Cr3C2 [Cmcm] was studied in PBEsol, where its calculated electronic band gap equals 0.00 eV. When Cr3C2 (Pnma) is measured, the band gap is 0 eV (metallic, no gap). A (010)-oriented surface of BiNbO4 [C2/c, No. 15] (5.6 Å thick layer) was studied in r²SCAN, where its calculated electronic band gap equals 3.25 eV. Measurements on bulk BiNbO4 (phase not stated) find a band gap of 2.6 eV.